With r2SCAN+D3(BJ), we obtain for Br substituting for F in NaLi2MoF6 (R-3) (1 in 24) a total magnetization of the cell of 12 Bohr magnetons and a largest local spin magnetic moment μ_spin of 1.969 Bohr magnetons.
Calculations on the (100) surface of Ba2UCuO6 (I4/m) (5.7 Å film) with CHGNet 0.3.0 (machine-learned potential) yield a γ_surf of 0.59 J m⁻².
With HSE06, we obtain for ordered Cs0.5Rb0.5PbBr3 (P4/mmm) a theoretical energy band gap of 2.33 eV.
Calculations on a neutral Te-on-In antisite (site 2 of 2) in In3Ga2Te5 (C2/m) (30-atom cell, from the pure elements) with r²SCAN yield a formation energy E_f of 1.19 eV.